DFT-PBEsol gives GaAl3As2PSb in Pm an energy of formation of -0.31 eV per atom.

DFT (r2SCAN) gives MgSr$_4$AsP$_7$ in Cm, monoclinic an energy of formation of -0.94 eV per atom.

PET-MAD-S 1.6+D3(BJ) (machine-learned potential) gives Sn$_2$PtPdS$_8$ in P-1, triclinic ((100) biaxial strain, ε$_∥$ = +3.6%, ε$_⊥$ = 0) (remark: without LO-TO splitting) a top optical phonon of 326 cm⁻¹.

HSE03 predicts that MoTi$_5$CN$_5$ in P3m1, trigonal has a theoretical band gap of 0.00 eV.

DFT-PBEsol predicts that GaNaO$_2$ in R-3m, rhombohedral ((0001) biaxial strain, ε$_∥$ = +3%, ε$_⊥$ = 0) has a static permittivity of 13.3.

TM gives CuLaO$_2$ in P6$_3$/mmc, hexagonal (under biaxial strain of +1% in the (0001) plane) an energy relative to the unstrained cell of 1.577 meV/atom and a mean in-plane stress, positive in tension of 1.712 GPa.

r2SCAN+SOC gives ZnPd$_2$Au in P4/mmm, tetragonal a density of states within about 0.2 eV of the Fermi level of 0.386 states/eV per atom.

GFN1-xTB (tight binding) predicts that HfW4Se10 in P-3m1 has a volume of 19.4 Å³ per atom.

HISS predicts that HfAlC2 in P4/mmm (+1.2% uniaxial strain along [001]) has a density of states within about 0.2 eV of the Fermi level of 0.495 states/eV per atom, a mean Fermi velocity of 4.906 10⁵ m/s, an energy relative to the unstrained cell of 1.887 meV/atom and a uniaxial stress, positive in tension of 3.954 GPa.

r2SCAN+SOC predicts that ordered Mg$_{0.4}$Hg$_{0.2}$Zn$_{0.4}$Se in R3m, rhombohedral has a mean electron mass of 0.13 electron masses.

DD-PBE0 gives ordered AgIn$_{0.5}$Ga$_{0.5}$SeTe in C2, monoclinic a theoretical smallest direct gap of 0.886 eV.

PET-OMAD-S (machine-learned potential) predicts that CsNaS in R-3m has a bulk modulus of 13 GPa.

DFT (r2SCAN) predicts that ordered In$_{0.5}$Ga$_{0.5}$BN$_2$ in I-42m, tetragonal (pressure: 3 GPa) has a theoretical band gap of 2.42 eV.

hybrid DFT (HSE06) gives Nb$_2$Hf$_3$Sc in P-62m, hexagonal a theoretical band gap of 0.00 eV.

HSE12+SOC gives ordered Ga$_{0.4}$Sc$_{0.6}$N in R3m, rhombohedral a theoretical band gap of 3.68 eV.

LDA+SOC predicts that YLiSTe in P3m1, trigonal has a mean electron mass of 0.80 electron masses.